First-principles data

- cubic Hf<sub>3</sub>N<sub>4</sub>, vanadium-on-Hf substitution, Δμ from equilibrium with the host's decomposition products: r2SCAN with HSE06 band edges formation energy (charge +1, Fermi level at VBM) 0.79 eV, formation energy (charge 0, Fermi level at VBM) 1.39 eV, formation energy (charge -1, Fermi level at VBM) 2.61 eV, formation energy (charge -2, Fermi level at VBM) 4.44 eV, formation energy (charge -3, Fermi level at VBM) 7.38 eV
- BPt<sub>3</sub>Zn [R-3m, rhombohedral]: DFT (r2SCAN) principal component of the electric field gradient at the platinum site -14.5 ×10²¹ V/m², EFG asymmetry (Pt) 0.36
- Te<sub>2</sub>V [P6<sub>3</sub>/mmc, hexagonal]: r2SCAN+rVV10 total spin magnetic moment with spin-orbit coupling 0.08 μB per formula unit
- BrCY [C2/m, monoclinic]: r2SCAN+rVV10 daylight transmission at 10 nm thickness 83 %